According to GGA-PBEsol, Fe2Ga2Ir2TaZr [P-4m2] has a D(E) averaged from about 0.2 eV below to about 0.2 eV above E_F of 0.328 states/eV per atom, a spin polarization near E_F of 66.64 % and a maximum local spin moment of 0.538 μB. At the AM05 level, Ba2SrTe4Y [P2/m] (cell parameters taken from SrCa2YTe4) shows a D(E) averaged from about 0.2 eV below to about 0.2 eV above E_F of 0.266 states/eV per atom. At the LAK level, Cr2Mo3 [P4/mmm] (-1.2% [001] uniaxial strain) shows a D(E) averaged from about 0.2 eV below to about 0.2 eV above E_F of 0.499 states/eV per atom. At the vdW-DF-C09 level, PtTa2 [I4/mmm] shows a D(E) averaged from about 0.2 eV below to about 0.2 eV above E_F of 0.942 states/eV per atom and an average v_F of 3.988 10⁵ m/s. According to GGA-PBEsol, Ag3Al5 [Cm] has a D(E) averaged from about 0.2 eV below to about 0.2 eV above E_F of 0.258 states/eV per atom. According to HSE, TaTi5 [P-62m] (-2.4% [0001] uniaxial strain) has a D(E) averaged from about 0.2 eV below to about 0.2 eV above E_F of 0.896 states/eV per atom, a ΔE vs. the undeformed cell of 6.138 meV/atom and a uniaxial tensile stress (negative in compression) of -4.738 GPa. At the SCAN level, C2CoIrNi4Zn2 [I4/mmm] shows a D(E) averaged from about 0.2 eV below to about 0.2 eV above E_F of 0.576 states/eV per atom. At the v2-sregTM level, NbO4Sn [Cmmm] shows a D(E) averaged from about 0.2 eV below to about 0.2 eV above E_F of 0.270 states/eV per atom. According to vdW-DF-cx, LaO6Ti2Y [P4/mmm] has a D(E) averaged from about 0.2 eV below to about 0.2 eV above E_F of 0.406 states/eV per atom. At the GGA-PBEsol level, S3Sc2Y [P-3m1] (-2% [11-20] uniaxial strain) shows a D(E) averaged from about 0.2 eV below to about 0.2 eV above E_F of 0.461 states/eV per atom, a ΔE vs. the undeformed cell of 2.410 meV/atom and a uniaxial tensile stress (negative in compression) of -2.051 GPa. According to GGA-PBEsol, Fe5Co2Sn [I4/mmm] has a D(E) averaged from about 0.2 eV below to about 0.2 eV above E_F of 0.806 states/eV per atom, a spin polarization near E_F of -47.13 %, a modulus of rigidity (Hill average) of 60.90 GPa, an E_Hill of 164.4 GPa, a c11 of 266.4 GPa and a c12 of 106.3 GPa. According to MVS, WMoPd4 [P4/mmm] has a D(E) averaged from about 0.2 eV below to about 0.2 eV above E_F of 0.720 states/eV per atom. At the GGA-PBEsol level, AsBa4S3 [Pm-3m] shows a D(E) averaged from about 0.2 eV below to about 0.2 eV above E_F of 0.490 states/eV per atom, a modulus of rigidity (Hill average) of 20.90 GPa, an E_Hill of 53.99 GPa, a c11 of 86.40 GPa, a c12 of 21.51 GPa and a c44 of 15.46 GPa. According to HSE, Sc2TiNbGe2 [P-4m2] (+3% biaxial strain in the (001) plane) has a D(E) averaged from about 0.2 eV below to about 0.2 eV above E_F of 0.375 states/eV per atom. According to LAK, C3SiTaV [P3m1] (+0.5% [1-100] uniaxial strain) has a D(E) averaged from about 0.2 eV below to about 0.2 eV above E_F of 0.412 states/eV per atom. According to OFR2, SnTi3 [Cmcm] (ε_biax = -4.5% in the (001) plane, all other strains zero) has a D(E) averaged from about 0.2 eV below to about 0.2 eV above E_F of 0.851 states/eV per atom, a ΔE vs. the undeformed cell of 77.92 meV/atom and a mean biaxial stress (tension positive) of -17.12 GPa. At the HSE level, AlB2 [P6/mmm] (+3% [11-20] uniaxial strain) shows a D(E) averaged from about 0.2 eV below to about 0.2 eV above E_F of 0.107 states/eV per atom, a ΔE vs. the undeformed cell of 13.37 meV/atom and a uniaxial tensile stress (negative in compression) of 16.26 GPa. According to r²SCAN, CoGeSr2 [R3m] (+1% [0001] uniaxial strain) has a D(E) averaged from about 0.2 eV below to about 0.2 eV above E_F of 0.994 states/eV per atom, a ΔE vs. the undeformed cell of 0.375 meV/atom and a uniaxial tensile stress (negative in compression) of 0.415 GPa. At the DFT-LDA level, Cr [Im-3m] (under biaxial strain of +1% in the (001) plane) shows a D(E) averaged from about 0.2 eV below to about 0.2 eV above E_F of 0.690 states/eV per atom, an average v_F of 5.426 10⁵ m/s, a ΔE vs. the undeformed cell of 4.152 meV/atom and a mean biaxial stress (tension positive) of 6.018 GPa. According to GGA-PBEsol, Ni3Si5Ta [Imm2] has a D(E) averaged from about 0.2 eV below to about 0.2 eV above E_F of 0.465 states/eV per atom. At the GGA-PBEsol level, Pt2Ta3 [I4/mmm] (cell parameters taken from Ta3Au2) shows a D(E) averaged from about 0.2 eV below to about 0.2 eV above E_F of 0.731 states/eV per atom. At the DFT-LDA level, Ru4Co2PdNi [Amm2] shows a D(E) averaged from about 0.2 eV below to about 0.2 eV above E_F of 1.419 states/eV per atom, a spin polarization near E_F of -3.08 % and a maximum local spin moment of 1.077 μB. At the r2SCAN+rVV10 level, GeSe3 [P21/m] (under biaxial strain of -0.8% in the (001) plane) shows a D(E) averaged from about 0.2 eV below to about 0.2 eV above E_F of 0.068 states/eV per atom. At the vdW-DF-cx level, Nb3Ta4 [P6/mmm] (cell parameters taken from Ta4V3) shows a D(E) averaged from about 0.2 eV below to about 0.2 eV above E_F of 0.813 states/eV per atom.